DFT results

When the reaction Si(CH3)3(OCH(CH2N(CH3)2)(CH3))* → Si(CH3)2(OCH(CH2N(CH3)2)(CH3))* + CH3* on Cu(111) is calculated with rev-vdW-DF2 (remark: this method missed its lab check), the transition-state energy relative to the adsorbed reactant is 1.75 eV and the transition-state energy relative to the gas-phase reactant is 0.81 eV. We ran r²SCAN with a full core hole on an O atom (neighbours Ga at 1.89 Å (which has 4 O), Ga at 1.95 Å (5 O), In at 2.31 Å (6 O), In at 2.57 Å (6 O)) in indium gallium oxide (amorphous, 1 In per 5 Ga) (defect-free, quenched sample 7, 1 eV broadening, energy scale calibrated to ZnO's measured peak) (remark: not checked against measurements; a learned potential made the glass) and found that its σ_peak (O K-edge absorption, 1st of 3 peaks) is 1.39 Mb, its oxygen K-edge photoabsorption cross section at peak 2 of 3 is 0.70 Mb and its σ_abs at the 3rd of 3 O K-edge peaks is 0.40 Mb. When Ba,Ta-codoped polar orthorhombic Hf0.5Zr0.5O2 (Pca2₁) with 3.12% Ba and 6.25% Ta on the cation sites (stress-free, one quasi-random Zr15Hf14Ta2BaO64 cell, single domain, axis 1 the long one and 3 along the polarization as counted from fluorite) is calculated with HSE (remark: not checked against measurements), the piezoelectric stress constant e33 is -1.44 C/m², the piezoelectric stress constant e31 is -2.35 C/m², the piezoelectric stress constant e32 is -1.67 C/m², the piezoelectric stress constant e15 is -0.30 C/m² and the piezoelectric stress constant e24 is 0.70 C/m². When gaseous Mn(SiH3)(CO)5 (name: pentacarbonyl(silyl)manganese) is calculated with B2GP-PLYP-D3(BJ)//ωB97X-D3(BJ) (remark: not checked against measurements), the EA_ad is 1.02 eV and the VDE (anion) is 2.72 eV. We ran PBE0-D3(BJ) on r²SCAN+rVV10 geometries on the reaction Si-O + HCl → Si-Cl + H-O of one molecule with one Si-O bond in low-density a-SiO2 (at one 1.62 Å bond picked as typical, with the attacked Si bonded to 4 O, and the leaving O to 2 Si at an angle of 123° to the bond) (remark: barely checked against measurements; the glass is a bond-switching model; probably about 0.2 eV too low, to judge by coupled cluster on molecules) and found that its energy of the activated complex relative to the free gas and the bare glass is 1.88 eV and its activation energy relative to the molecule's lowest-energy state next to the bond is 2.24 eV. When Sn on Ru's site in Ru2Al3 (space group I4/mmm) (rich limits set by the pure elements or spontaneous vacancies, ignoring other compounds) is calculated with RPBE on r²SCAN geometries (remark: not checked against measurements), the solution energy of Sn under Ru-rich conditions, relative to bulk Sn is 2.71 eV and the solution energy of Sn under Al-rich conditions, relative to bulk Sn is 1.03 eV. We ran r²SCAN+rVV10 on a shorted capacitor of wurtzite Al0.67Sc0.33N (0001) between Mo(110) electrodes (8 cation planes thick, ordered alloy with zigzag chains of the rarer cation, bcc Mo strained to fit the film, abrupt single-domain model, with 1 N removed and 1 O added for each outermost cation at its top interface, polarized away from the top interface, planes counted from the interface that the polarization points away from) (remark: not checked against measurements) and found that its layer-resolved out-of-plane cation–anion polar shift (cation layer 8) is 0.55 Å. When the Al_{La}–O_{i} pair in hexagonal La2O3 (space group P-3m1) (charge +1, spin 1/2, about C1 symmetry, nucleus: Al with 4 O at 1.80 to 1.84 Å, part of the defect, 2.33 Å from the atom with the most spin) is calculated with r²SCAN on HSE06 geometries, the ²⁷Al quadrupolar coupling constant is 8.32 MHz and the ∫(ρ↑ − ρ↓) dV over the atom's Voronoi cell is -0.006 electrons.